First-principles data

1. LaRb2CsF6(010) surface [C2/m, No. 12], 10.5 Å film: vdW-DF3-opt1 (remark: doubtful: it includes the strain energy of another functional's geometry) surface energy γ 0.29 J/m²
2. RuNi4Al5 [C2/m], (110) surface, 7.7 Å film: PBEsol DOS near E_F (about ±0.2 eV) 0.504 states/eV per atom
3. TiNb2Mo3 [Cmm2], (010) surface, 6.8 Å film: r²SCAN+D3(BJ)-ATM surface energy γ 2.90 J/m²
4. In2Au2La [I4/mmm, No. 139]: PBEsol c33 130.4 GPa, c44 27.89 GPa, polycrystalline Poisson's ratio ν (Hill average) 0.383, isotropic aggregate V_P 3.355 km/s, aggregate shear-wave velocity V_S 1.461 km/s, elastic Debye temperature θ_D 171.8 K